We ran DFT-r2SCAN on In4HgNa [Cmmm, No. 65] and found that its E_form is -0.12 eV atom⁻¹. We ran r2SCAN0 on Sr2Sc2B4O11 [P-1, No. 2] and found that its E_form is -3.23 eV atom⁻¹.